DFT results

Crystal, Symmetry, Functional, Shear modulus [GPa], Young's modulus [GPa]
Zr5In2Te8, C2/m, r²SCAN+rVV10, 27, 68